Computed values

formula	space group	method	result
H1 Li1 O10 P3 V1	P2/c	r²SCAN+U	mean Bader basin volume (Li) 4.0 Å³; mean Bader basin volume (V) 7.9 Å³; mean Bader basin volume (H) 1.2 Å³; mean Bader basin volume (P) 2.8 Å³; mean Bader basin volume (O) 17.1 Å³
HfGaAl	Cmmm	r2SCAN	reflectance (450 nm) 54 %; reflectance (550 nm) 54 %; reflectance (633 nm) 53 %; reflectance (650 nm) 53 %
Ga1 Si7 Ti4	I-4m2	r2SCAN	electrons per atom (filled shells, Si 3p) 2.8; band centre from the Fermi level (filled shells, Si 3p) -4.21 eV
SrAgO2	P4/mmm	r2SCAN	electrons per atom (filled shells, Ag 4d) 9.4; band centre from the Fermi level (filled shells, Ag 4d) -4.28 eV; electrons per atom (filled shells, O 2p) 5.2; band centre from the Fermi level (filled shells, O 2p) -2.73 eV
Pd6AuZn	P4/mmm	r2SCAN	resistivity times mean free path along worst axis 7.87 ×10⁻¹⁶ Ω m²
H1 I1 O1 Rb2	P21/m	r²SCAN+rVV10	hole mass (along b) 0.62 m_e; hole mass (along c) 3.3 m_e
Cr1 F11 Sn2	Iba2	r²SCAN+U	energy of formation -2.67 eV/atom
Br6 K1 Sr1 Tb1	P-31c	r²SCAN+rVV10	electron density of states mass 6.4 m_e; effective density of conduction states at 300 K 4.1e+20 per cm³; distance to the next conduction band 0.00 eV; hole mass 3.1 m_e; hole density of states mass 5.0 m_e; effective density of valence states at 300 K 2.8e+20 per cm³